Q: What does DFT-r2SCAN give for Ba on Zr's site in HfZrO4 in P21 (an ordered alloy)?
A: The nearest-neighbour distance d_NN of Ba (neighbour: O), charge 0 is 2.47 Å, the magnitude of the Ba displacement from its lattice site for defect charge 0 is 0.47 Å, the nearest-neighbour distance d_NN of Ba (neighbour: O), charge -1 is 2.33 Å and the magnitude of the Ba displacement from its lattice site for defect charge -1 is 0.23 Å.